First-principles data

When an O atom (bonded to 1 In and 3 Zn; 2.98 Å from the defect) at an O vacancy holding one H (charge +1; as H on metal; the missing O was bonded to 1 In, 1 Ga and 2 Zn; nearest metals Ga at 1.9 Å, In at 2.2 Å, Zn at 2.3 Å, Zn at 2.5 Å and Zn at 3.6 Å) in amorphous InGaZnO4 (cooled at 270 K/ps) is calculated with r²SCAN (remark: such values missed their lab check; a learned potential made the glass; includes a lasting rearrangement of the glass), the quadrupole coupling C_Q of ¹⁷O is 0.71 MHz and the field-gradient asymmetry η is 0.88.